Calculated properties

formula, symmetry, theory, result
Sc2NiSn, "P21/m, #11", r2SCAN, C46 2.4 GPa
Ca3Fe2Si4O14, "C2/c, #15", r2SCAN+U, C44 28.3 GPa; C55 63.8 GPa; C66 51.9 GPa; C15 4.1 GPa; C25 11.1 GPa; C35 6.2 GPa
SrPdCuP2, "I-4m2, #119", r2SCAN, C11 168 GPa; C12 61.7 GPa; C13 72.1 GPa; C33 176 GPa; C44 69.2 GPa; C66 39.1 GPa
DySCl, P21/c, r2SCAN, C11 84.0 GPa; C12 42.7 GPa; C13 32.4 GPa; C22 113 GPa; C23 48.2 GPa; C33 111 GPa
MgGeN2, "Cm, #8", r2SCAN, C44 94.9 GPa; C55 106 GPa; C66 58.2 GPa; C15 6.5 GPa; C25 32.1 GPa; C35 -38.1 GPa
SrGa2As2, "P2/m, #10", r2SCAN, C44 28.3 GPa; C55 35.0 GPa; C66 60.9 GPa; C15 1.8 GPa; C25 5.0 GPa; C35 3.7 GPa
C38H32As2, "C2, #5", r2SCAN+rVV10, C11 18.9 GPa; C12 7.6 GPa; C13 8.6 GPa; C22 11.5 GPa; C23 9.8 GPa; C33 13.0 GPa
SrAuZn2Ge, "I4mm, #107", r2SCAN, C11 132 GPa; C12 23.8 GPa; C13 56.0 GPa; C33 119 GPa; C44 35.3 GPa; C66 25.7 GPa
OsC6N4H8Cl4, "P-1, #2", r2SCAN+rVV10, C45 -1.4 GPa; C46 -0.3 GPa; C56 -1.1 GPa
Al(SO4)(OH), "C2/c, #15", r2SCAN, C44 45.0 GPa; C55 89.0 GPa; C66 51.8 GPa; C15 17.3 GPa; C25 -12.5 GPa; C35 -22.3 GPa
MoP2O8, "P21212, #18", r2SCAN+rVV10, C11 187 GPa; C12 47.8 GPa; C13 8.8 GPa; C22 118 GPa; C23 21.9 GPa; C33 65.5 GPa
BaMg3Al, "P21/m, #11", r2SCAN, C11 56.0 GPa; C12 12.6 GPa; C13 13.4 GPa; C22 59.3 GPa; C23 22.4 GPa; C33 45.2 GPa
Ba2MgZn3Al4, P-4m2, r2SCAN, C11 95.3 GPa; C12 14.5 GPa; C13 34.7 GPa; C33 79.4 GPa; C44 43.8 GPa; C66 28.2 GPa
Fe4Ti2O9, "P-1, #2", r2SCAN+U, C44 75.4 GPa; C55 81.1 GPa; C66 64.5 GPa; C14 -11.3 GPa; C15 -11.8 GPa; C16 -7.0 GPa
CaIrAl, "Pbcm, #57", r2SCAN, C44 67.0 GPa; C55 35.0 GPa; C66 27.8 GPa
Sr2Cu2O5, "Pbam, #55", r2SCAN, C44 66.2 GPa; C55 74.2 GPa; C66 78.3 GPa